First-principles data

(31-40)-oriented 180° domain wall in AlN with the wurtzite structure, at -3% biaxial strain transverse to the polar axis, IDB* domain wall, kink-to-kink distance 3½ cells, step carried by the kinks already present; LDA on r2SCAN+rVV10 geometries (remark: not checked against measurements); wall energy: 342.4 mJ/m²; domain-wall sideways-motion barrier per unit area (entire wall advancing one step): 198.0 mJ/m²
Au(111) (A1)/Ru(0001) (A3) heterojunction, written bottom/top, 13:16 surface unit cells matched, mismatch strain up to 1.4%, each crystal twisted by 14° from the previous one (close-packed rows); r2SCAN + Landauer transport (remark: this method missed its lab check; an idealized interface); specific resistance: 1.36 fΩ m²; mean electron reflectivity seen from the lower Au: 47.7 %; electron reflection coefficient R (mean), top Ru side incidence: 73.8 %; G/A (Landauer): 0.4463 ×10¹⁵ S/m²
otherwise H-covered Si(110), reaction I* + H* → HI(g) (recombinative desorption) at two bonded surface atoms (Si-I and Si-H), 1.25 nm² cell; r2SCAN+rVV10 (remark: other bonds change too); change in zero-point energy on reaction to the separated products: -0.10 eV
amorphous Ga-Zn oxide (Ga:Zn = 5:1), Ga atom (neighbours O at 1.81, 1.82, 1.83 and 1.92 Å; nearest metal Ga at 2.87 Å; 3.07 Å from the defect) at an O vacancy (charge +1; the missing O was bonded to 2 Ga and 1 Zn; nearest metals Ga at 1.9 Å, Ga at 1.9 Å, Zn at 2.6 Å, Ga at 3.1 Å and Ga at 3.3 Å); HSE06 on r2SCAN geometries (remark: a learned potential made the glass; this form is never the stable one in HSE06); site-projected s spin magnetisation (PAW sphere): -0.002 electrons; atomic p spin population (PAW sphere): -0.003 electrons; atomic d spin population ρd within the PAW radius: 0.000 electrons
gaseous CFBr, name: bromofluoromethylene; ωB97M-V//ωB97X-D3(BJ); multiplicity of the electronic ground state: 1
low-density amorphous structure of InGaZnO4 at 4.75 grams per cubic centimetre, O atom (of a hydroxyl; neighbours Ga at 1.88 Å (which has 3 O), In at 2.21 Å (6 O); H at 0.964 Å; 0.96 Å from the defect) at an O vacancy holding two H (charge +2; as one H on metal and a hydroxyl; the missing O was bonded to 1 In, 1 Ga and 1 Zn; nearest metals Ga at 1.8 Å, In at 2.1 Å, Zn at 2.6 Å, Ga at 3.1 Å and Zn at 3.8 Å); LAK on r2SCAN geometries (remark: such values missed their lab check; a learned potential made the glass; the sign means little, as η is near 1); ¹⁷O quadrupole coupling constant (C_Q): -7.31 MHz; quadrupolar asymmetry parameter ηQ: 0.97
rocksalt-structured AlN with substitutional Er at a cation fraction of 41.7%, no applied stress, one SQS realization with cell contents Al28Er20N48; r2SCAN+rVV10 (remark: this method missed its lab check); energy difference from the wurtzite phase, E − E_wurtzite: 223.2 meV per formula unit
Pt5TlSi (platinum thallium silicide) in P4/mmm, No. 123, relaxed using the r2SCAN functional; LAK; vF (Fermi-surface average): 6.44 ×10⁵ m/s